First-principles data

1. α-aluminum oxide (space group #167), Sr_Al center, charge -1, Sr relaxed off the site: DFT-r2SCAN on-site force constant of Sr (softest direction) 11.6 eV/Å², on-site force constant of Sr (intermediate direction) 30.1 eV/Å², on-site force constant of Sr (stiffest direction) 30.1 eV/Å²
2. 3C-silicon carbide (space group #216), Sr_Si center, charge +2, 2 unpaired electrons: DFT-PBEsol (remark: its small supercell probably lowers the symmetry; from a small supercell, whose images affect the defect strongly) on-site force constant of Sr (softest direction) 9.6 eV/Å², on-site force constant of Sr (intermediate direction) 10.1 eV/Å², on-site force constant of Sr (stiffest direction) 13.3 eV/Å²